Simulation summary

NpAs2(100) surface (P4/nmm), 5.9 Å thick film by DFT-PBEsol => DOS within ~0.2 eV of E_F 2.586 states/eV per atom, near-E_F spin polarization 72.71 %, maximum local spin moment 3.186 μ_B
Pb5Sn2Se7 (P-1), neutral Pb on the Se site (Pb_Se) (next to 4 Pb and 2 Sn), 28-site supercell by DFT (r2SCAN) => computed HOMO-LUMO energy gap ΔE_HL 0.000 eV
Ga3P2As (P3m1), Cd atom occupying a Ga lattice site (Cd_Ga) (site 4 of 6), on 1 of 18 sublattice sites by r2SCAN+D3(BJ) => substitutional energy 1.35 eV
BaLa4FeCu4O13 (P4/m), neutral missing O atom (V_O) (next to 2 Fe), 46-site supercell by DFT (r2SCAN) => mean outward relaxation of the nearest neighbours around the defect -0.046 angstrom, greatest distance moved by any host atom 0.223 angstrom